Computed values

1. amorphous In-Zn-O (In:Zn = 2:1) containing one interstitial O2 molecule: HISS (remark: a learned potential made the glass; not checked against measurements, and a related check on crystals missed) standard deviation over sites beside voids of the transition level (0/-2) 0.26 eV, standard deviation over sites beside voids of the transition level (0/-1) 0.35 eV, standard deviation over sites beside voids of the transition level (-1/-2) 0.40 eV
2. an interstitial O2 molecule in amorphous In-Zn oxide (In:Zn = 1:5): r²SCAN (remark: a learned potential made the glass; not checked against measurements, and a related check on crystals missed; the sites that gave a value needn't be typical) standard deviation over sites beside voids of the transition level (0/-2) 0.27 eV, standard deviation over sites beside voids of the transition level (0/-1) 0.31 eV
3. O2 interstitial in amorphous InGaZnO4: HSE06 (relaxed in HSE06) (remark: a learned potential made the glass; not checked against measurements, and a related check on crystals missed) standard deviation over sites beside voids of the transition level (0/-2) 0.17 eV, standard deviation over sites beside voids of the transition level (0/-1) 0.38 eV
4. amorphous In-Zn-O (In:Zn = 1:2) containing one interstitial O2 molecule: HSE06 (relaxed in HSE06) (remark: a learned potential made the glass; not checked against measurements, and a related check on crystals missed) standard deviation over sites beside voids of the transition level (0/-2) 0.11 eV, standard deviation over sites beside voids of the transition level (0/-1) 0.16 eV, standard deviation over sites beside voids of the transition level (-1/-2) 0.29 eV
5. molecular O2 trapped interstitially in an amorphous In/Ga/Zn oxide, In:Ga:Zn = 2:3:1: r²SCAN (remark: a learned potential made the glass; not checked against measurements, and a related check on crystals missed) standard deviation over sites beside voids of the transition level (0/-2) 0.15 eV, standard deviation over sites beside voids of the transition level (0/-1) 0.19 eV, standard deviation over sites beside voids of the transition level (-1/-2) 0.24 eV
6. molecular O2 trapped interstitially in an amorphous In/Ga/Zn oxide, In:Ga:Zn = 5:1:3: HSE06 (relaxed in HSE06) (remark: a learned potential made the glass; not checked against measurements, and a related check on crystals missed) standard deviation over sites beside voids of the transition level (0/-1) 0.31 eV, standard deviation over sites beside voids of the transition level (-1/-2) 0.30 eV
7. amorphous In-Ga-O (In:Ga = 2:1) containing one interstitial O2 molecule: HSE (remark: a learned potential made the glass; not checked against measurements, and a related check on crystals missed) standard deviation over sites beside voids of the transition level (0/-2) 0.36 eV, standard deviation over sites beside voids of the transition level (0/-1) 0.47 eV, standard deviation over sites beside voids of the transition level (-1/-2) 0.42 eV
8. amorphous In-Zn-O (In:Zn = 1:1) containing one interstitial O2 molecule: r²SCAN (remark: a learned potential made the glass; not checked against measurements, and a related check on crystals missed; the sites that gave a value needn't be typical) standard deviation over sites beside voids of the transition level (0/-1) 0.25 eV
9. an interstitial O2 molecule in amorphous In-Ga-Zn oxide (In:Ga:Zn = 1:1:2): HSE (remark: a learned potential made the glass; not checked against measurements, and a related check on crystals missed) standard deviation over sites beside voids of the transition level (0/-2) 0.25 eV, standard deviation over sites beside voids of the transition level (0/-1) 0.23 eV, standard deviation over sites beside voids of the transition level (-1/-2) 0.39 eV
10. amorphous Ga-Zn-O (Ga:Zn = 1:5) containing one interstitial O2 molecule: r²SCAN (remark: a learned potential made the glass; not checked against measurements, and a related check on crystals missed) standard deviation over sites beside voids of the transition level (0/-2) 0.18 eV, standard deviation over sites beside voids of the transition level (0/-1) 0.19 eV, standard deviation over sites beside voids of the transition level (-1/-2) 0.23 eV
11. molecular O2 trapped interstitially in an amorphous In/Ga/Zn oxide, In:Ga:Zn = 3:1:2: r²SCAN (remark: a learned potential made the glass; not checked against measurements, and a related check on crystals missed) standard deviation over sites beside voids of the transition level (0/-2) 0.33 eV, standard deviation over sites beside voids of the transition level (0/-1) 0.43 eV, standard deviation over sites beside voids of the transition level (-1/-2) 0.41 eV
12. an interstitial O2 molecule in amorphous In-Ga-Zn oxide (In:Ga:Zn = 3:1:1): HSE (remark: a learned potential made the glass; not checked against measurements, and a related check on crystals missed) standard deviation over sites beside voids of the transition level (0/-2) 0.17 eV, standard deviation over sites beside voids of the transition level (0/-1) 0.28 eV, standard deviation over sites beside voids of the transition level (-1/-2) 0.19 eV
13. amorphous In-Zn-O (In:Zn = 1:3) containing one interstitial O2 molecule: r²SCAN (remark: a learned potential made the glass; not checked against measurements, and a related check on crystals missed) standard deviation over sites beside voids of the transition level (0/-2) 0.16 eV, standard deviation over sites beside voids of the transition level (0/-1) 0.31 eV, standard deviation over sites beside voids of the transition level (-1/-2) 0.14 eV